Simulation summary

When HgHfF6 (R-3) is calculated with r²SCAN (remark: doubtful: it relaxed to a cell whose proportions differ from the given one's by over 8%), the formation energy is -3.15 eV/atom.
We ran r²SCAN on Ba3 I2 N4 Sr1 (No. 1) and found that its formation energy is -1.21 eV/atom.
When Ge8 S3 Se1 Te4 (No. 166) is calculated with r2SCAN+rVV10 (remark: doubtful: it includes the strain energy of another functional's geometry), the formation energy is -0.08 eV/atom.
When Ge1 La2 Si1 (No. 26) is calculated with rev-vdW-DF2, the formation energy is -0.81 eV/atom.
We ran SevenNet-l3i5 (machine-learned potential) on cesium tellurate (No. 139) (remark: doubtful: it relaxed to a cell whose proportions differ from the given one's by over 8%) and found that its formation energy is -1.28 eV/atom.
When Ir7 Rh1 (No. 225) is calculated with GGA-PBEsol, the formation energy is -0.01 eV/atom.
We ran GGA-PBEsol on Ag1 Ge1 O5 Ta1 (No. 15) and found that its formation energy is -1.89 eV/atom.
When Au1 Mg4 Zr1 (No. 191) is calculated with GGA-PBEsol, the formation energy is -0.11 eV/atom.
We ran MACE-MPA-0 (machine-learned potential) on Mn2RuAl3 (P4/mmm) and found that its formation energy is -0.42 eV/atom.
We ran PET-MAD-S 1.6 (machine-learned potential) on Al4 B1 Ga3 N8 (No. 156) and found that its formation energy is -1.10 eV/atom.
When As1 Br1 Cd1 S2 (No. 12) is calculated with LDA, the formation energy is -0.59 eV/atom.
When As6 In7 Sb1 (No. 160) is calculated with GGA-PBEsol, the formation energy is -0.16 eV/atom.
We ran optB88-vdW on Nb1 S3 Te1 W1 (No. 156) (remark: doubtful: it includes the strain energy of another functional's geometry) and found that its formation energy is -0.90 eV/atom.
When V4RhAu3 (I4/mmm) is calculated with SevenNet-0 (machine-learned potential), the formation energy is -0.03 eV/atom.
We ran LDA on Pb3 S2 Se1 (No. 139) (remark: doubtful: it includes the strain energy of another functional's geometry) and found that its formation energy is -0.56 eV/atom.
We ran TM on Li2AgAuSnS4 (I222) and found that its formation energy is -0.47 eV/atom.
We ran TM on In3 N1 P2 (No. 119) and found that its formation energy is 0.00 eV/atom.
We ran PET-MAD-S 1.6+D3(BJ) (machine-learned potential) on Au1 Cl1 Cs1 Rb1 (No. 216) and found that its formation energy is -1.25 eV/atom.
We ran LDA on In3 S2 Se2 (No. 12) (remark: doubtful: it includes the strain energy of another functional's geometry) and found that its formation energy is -0.56 eV/atom.
When Sr5Bi2O2 (P4/mmm) is calculated with HSE06, the formation energy is -1.80 eV/atom.
When Nb1 Si6 Ta1 Ti1 (No. 3) is calculated with rev-vdW-DF2 (remark: doubtful: it includes the strain energy of another functional's geometry), the formation energy is -0.51 eV/atom.
We ran GGA-PBEsol on As1 Au1 Be1 (No. 186) and found that its formation energy is -0.03 eV/atom.
We ran PET-MAD-S 1.6 (machine-learned potential) on Ag1 Al3 Ge2 Mg3 (No. 189) and found that its formation energy is -0.16 eV/atom.
We ran AM05 on Cd1 Mn6 V3 Zn2 (No. 65) (remark: doubtful: it includes the strain energy of another functional's geometry) and found that its formation energy is 0.14 eV/atom.